According to HSE06, a (001) film of SiO2 (≈8 Å thick, Si → Sn substitution at the outermost Si sites) has an electron affinity of 4.17 eV.
According to HSE03, ordered Hf0.5Ti0.5O2(100) surface [I-4m2] (d_slab = 3.9 Å) has an electron affinity of 3.07 eV.
At the r2SCAN level, ordered Mg0.4Zn0.6S(11-20) surface [R3m] (d_slab = 3.9 Å) shows an electron affinity of 2.97 eV.
At the PBE level, the (11-20) surface of Rb2PdC2 [P-3m1] (8.0 Å film) shows an electron affinity of 1.30 eV.